Calculated properties

Au2 Sb2 Sr3 (C2/m) | r²SCAN+rVV10 | D(EF) 0.43 per eV per atom
Ba2 Mg7 (R-3m) | r2SCAN | mean atomic volume 31.0 A^3/atom
C10H8F6N8O (Cc) | r²SCAN+rVV10 shifted to the HSE06 gap | n at 589 nm along the indicatrix axis 40° from the crystallographic c axis 1.46 | refractive index nb at 589 nm 1.78 | index of refraction at 589 nm along a principal axis tilted 38° from a 1.83
C14H15NO4 (C2/c) | r²SCAN+rVV10 | electron mass parallel to the b-axis 2.2 m_e | electron effective mass at 2° from the c axis 2.8 m_e | electron effective mass at 2° from the normal to the bc plane 41 m_e
T2-Mo5SiB2 | r2SCAN | zz component of the Si electric-field-gradient tensor in its principal axis system 1.55 ×10²¹ V/m² | EFG asymmetry (Si) 0.00 | zz component of the B electric-field-gradient tensor in its principal axis system 0.55 ×10²¹ V/m² | EFG asymmetry (B) 0.29 | absolute value of the nuclear quadrupole coupling constant of boron 0.542 MHz | highest pure quadrupole resonance frequency of boron 0.275 MHz
Ba2ScGaSe5 (Cmc21) | r²SCAN+rVV10 | energy spacing of the two uppermost valence bands 0.00 eV
Fe3 Li4 O12 Te1 (P2) | r²SCAN+U | spacing between the uppermost valence band and the next one of like spin 0.19 eV
Ca6TeSe5 (C2/m) | r²SCAN+rVV10 | mean atomic volume 26.8 A^3/atom
Bi2 O24 P6 Ti3 (R3) | r2SCAN | B/G 1.82 | speed of longitudinal sound waves 5.04 km s⁻¹ | vt 2.84 km s⁻¹ | Debye-averaged speed of sound 3.16 km s⁻¹ | Debye temperature 398 K | κL,min 1.1 W/m-K
Hg1 P1 Pt5 (P4/mmm) | r2SCAN | elastic stiffness constant C11 288 GPa | elastic stiffness constant C12 235 GPa | elastic stiffness constant C13 155 GPa | elastic stiffness constant C33 303 GPa | elastic stiffness constant C44 45.0 GPa | elastic stiffness constant C66 122 GPa
Ac1 Sr1 Zn2 (Fm-3m) | r2SCAN | minimum Ac–Zn interatomic distance 3.37 Å | minimum Sr–Zn interatomic distance 3.37 Å
La4 Pt7 (C222) | r2SCAN | volumetric mass density 12.9 g/cm³
KGdCl4 (P-1) | r²SCAN+rVV10 | average atomic basin volume of potassium from Bader analysis 20.8 Å^3 | average atomic basin volume of gadolinium from Bader analysis 16.2 Å^3 | average atomic basin volume of chlorine from Bader analysis 31.7 Å^3
La3 Y1 (C2/m) | r2SCAN | average atomic basin volume of lanthanum from Bader analysis 37.4 Å^3 | average atomic basin volume of yttrium from Bader analysis 33.4 Å^3
Bi1 C2 Sb1 Ti4 (P-6m2) | r2SCAN | calculated electronic band gap Eg with SOC included 0.00 eV
Bi2 La1 O8 Ru1 (Cmmm) | r2SCAN | real part ε1 of the complex permittivity for 633 nm light 5.2 | imaginary permittivity ε″ at 633 nm 3.3